[Zn(C2H4NO2)(H2O)4]+ in aqueous media, octahedral, singlet, ligand bound by 1 amine N and 1 carboxyl O; ligand, in any protonation state: glycinate
functional: B3LYP-D4/C-PCM with no outer waters
largest harmonic vibrational wave number ν̃: 3832 cm-1

In-Ga-Zn oxide (amorphous, 2:1:1 metal atomic ratio), In atom (bonded to 5 O; to 6 O without the defect; 2.47 Å from the defect) at an O vacancy holding one H (charge +1; as H on metal; the missing O was bonded to 4 In; nearest metals In at 2.0 Å, In at 2.3 Å, In at 2.5 Å, In at 2.7 Å and In at 3.6 Å)
functional: HSE06 on r2SCAN geometries
remark: such values missed their lab check, which had only other elements; a learned potential made the glass
¹¹⁵In quadrupolar coupling constant C_Q: 363 MHz